{"compound": "ZrZnF₆", "space_group": "#148", "method": "r2SCAN meta-GGA", "heat of formation [eV/atom]": -3.48}
{"compound": "quadruple perovskite Mn₄Cu₃CeO₁₂", "method": "r2SCAN meta-GGA", "heat of formation [eV/atom]": -1.93}
{"compound": "ZrCa₁₁C₂₄", "space_group": "#2", "method": "r2SCAN meta-GGA", "heat of formation [eV/atom]": -0.13}
{"compound": "rock salt SrO", "space_group": "#225", "method": "HSEsol", "heat of formation [eV/atom]": -2.86, "observed": "formation enthalpy = -141 kcal/mol (rock salt)"}
{"compound": "VTe₄", "space_group": "#124", "method": "r²SCAN+rVV10", "heat of formation [eV/atom]": -0.24}
{"compound": "TaSc₂C₂Br", "space_group": "#194", "method": "r2SCAN meta-GGA", "heat of formation [eV/atom]": -1.05}
{"compound": "Nb₇BaO₉", "space_group": "#123", "method": "r2SCAN meta-GGA", "heat of formation [eV/atom]": -2.52}
{"compound": "BeB₂", "space_group": "#63", "method": "r2SCAN meta-GGA", "heat of formation [eV/atom]": -0.11, "observed": "BeB2 (phase not stated): formation enthalpy = -15.5 kcal/mol, or -0.224 eV/atom (298 K)"}
{"compound": "InHg₂NaTe₄", "space_group": "#121", "method": "r²SCAN+rVV10", "heat of formation [eV/atom]": -0.42}
{"compound": "RhSiTe", "space_group": "#14", "method": "r²SCAN+rVV10", "heat of formation [eV/atom]": -0.56}
{"compound": "Sc₂Y", "space_group": "#191", "method": "r2SCAN meta-GGA", "heat of formation [eV/atom]": 0.09}
{"compound": "alpha-Cu₂BaSe₂", "method": "r2SCAN meta-GGA", "heat of formation [eV/atom]": -1.05}
{"compound": "CrInO₃", "space_group": "#62", "method": "r²SCAN+U", "heat of formation [eV/atom]": -2.12}
{"compound": "Ag6Mn5FeF36", "space_group": "P-1", "method": "r²SCAN+U", "heat of formation [eV/atom]": -2.04}
{"compound": "In₇TlP₈", "space_group": "#160", "method": "r²SCAN+rVV10", "heat of formation [eV/atom]": -0.10}
{"compound": "K8Ba8Nb8PoS31", "space_group": "Pm", "method": "HSEsol", "heat of formation [eV/atom]": -1.56}
{"compound": "Si₄N₅", "space_group": "#12", "method": "DFT (PBEsol)", "heat of formation [eV/atom]": -1.11}
{"compound": "Ca₁₅Ag₁₆ZnP₁₆O₆₄", "space_group": "#1", "method": "r2SCAN meta-GGA", "heat of formation [eV/atom]": -2.36}
{"compound": "InTlCl₂", "space_group": "#198", "method": "r2SCAN meta-GGA", "heat of formation [eV/atom]": -1.05}
{"compound": "Al₄Au₃Zr₂", "space_group": "#64", "method": "r2SCAN meta-GGA", "heat of formation [eV/atom]": -0.61}
{"compound": "Lu₂Ba₃O₅I₂", "space_group": "#139", "method": "r2SCAN meta-GGA", "heat of formation [eV/atom]": -3.11}
{"compound": "IrCr₃Cu₂Se₈", "space_group": "#212", "method": "r2SCAN meta-GGA", "heat of formation [eV/atom]": -0.62}
{"compound": "MgNi2Au13CdIn", "space_group": "P3", "method": "r2SCAN meta-GGA", "heat of formation [eV/atom]": -0.10}
{"compound": "AgSbTeO6", "space_group": "P-31c", "method": "r2SCAN meta-GGA", "heat of formation [eV/atom]": -1.08}